Simulation summary

At the r2SCAN+U+rVV10 level, monoclinic VCl2·2H2O (space group C2/m) shows a heat of formation of -1.3 eV/atom.
At the r2SCAN+rVV10 level, Fr2Rb2OBr2 (space group Pbam) shows a heat of formation of -1.6 eV/atom.
At the DFT (r2SCAN) level, rhombohedral PbZrB2O6 (space group R-3) shows a heat of formation of -2.7 eV/atom.
According to DFT (r2SCAN), rhombohedral Pb13Au6Co8Th13 (space group R3) has a heat of formation of -0.4 eV/atom.
At the DFT (r2SCAN) level, Rb2LuYO4 (space group P-3m1) shows a heat of formation of -2.9 eV/atom.
At the HSEsol level, triclinic TlSi2BTe6 (space group P1) shows a heat of formation of -0.1 eV/atom.
According to hybrid DFT (HSE06), YThTaO6 (space group P1) has a heat of formation of -3.5 eV/atom.
At the DFT (r2SCAN) level, hexagonal Ga3Ni2CoY3 (space group P-62m) (non-spin-polarized) shows a heat of formation of -0.5 eV/atom.
According to r2SCAN+rVV10, tetragonal CaN2H4 (space group I4_1/amd) has a heat of formation of -0.7 eV/atom. Experimentally, CaN2H4 (I41/amd) has a formation enthalpy of -91.6 kcal/mol (298 K).
According to r2SCAN+rVV10, Cu2MoSe4 (space group I-42m) has a heat of formation of -0.4 eV/atom.
According to r2SCAN+rVV10, monoclinic Li2GeN2 (space group P2_1/c) has a heat of formation of -0.6 eV/atom.
According to DFT (PBE), DyIr4B4 (space group P42/n) has a heat of formation of -0.6 eV/atom.
According to DFT (PBE), tetragonal GaBeRu2NdGe (space group P4mm) has a heat of formation of -0.5 eV/atom.
According to DFT (PBE), tetragonal Zn8Pt4Y (space group I4/mmm) has a heat of formation of -0.5 eV/atom.
According to DFT (r2SCAN), hexagonal Ni3Nb3B2P (space group P-62m) has a heat of formation of -0.7 eV/atom.
At the DFT (r2SCAN) level, hexagonal Zr3Hf2Ge3 (space group P6_3/mcm) shows a heat of formation of -0.8 eV/atom.